Simulation summary

At the PBEsol on r2SCAN geometries level, the recoil ejection of NH2 from the surface of initially clean TiN(100) with 5.6 H atoms added per nm² (kick along the outward normal to the group NH2 as a whole, which has 2 N-Ti bonds to the surface and whose N lies 0.71 Å below the highest atom, 0.71 nm² cell at 0 K) (remark: not checked against measurements) shows an unrelaxed removal energy of neutral NH2 (all atoms fixed) of 4.29 eV.